Crystal & Symmetry & System & Method & Result \\
\hline
Co & #194 & tensile axis ∥ [10-11], all other σ_ij = 0 & DFT (PBEsol) & ε_trans (⊥ load, ⊥ [-12-10]) at ε_axial = +1% -0.3 %; ε_trans (⊥ load, ⊥ [-12-10]) at ε_axial = +2.5% -0.8 %; ε_trans (⊥ load, ⊥ [-12-10]) at ε_axial = +5% -1.6 %; ε_trans (⊥ load, ⊥ [-12-10]) at ε_axial = +6.2% -2.1 %; ε_trans (⊥ load, ⊥ [-12-10]) at ε_axial = +7.5% -2.9 %; ε_trans (⊥ load, ⊥ [-12-10]) at ε_axial = +8.1% -3.5 % \\
TiO2 (titanium oxide) & #141 & anatase, uniaxial-stress tensile loading along [110] & r2SCAN meta-GGA & ε_trans (⊥ load, ⊥ [001]) at ε_axial = +1% -0.4 %; ε_trans (⊥ load, ⊥ [001]) at ε_axial = +2.5% -1.0 %; ε_trans (⊥ load, ⊥ [001]) at ε_axial = +5% -1.9 % \\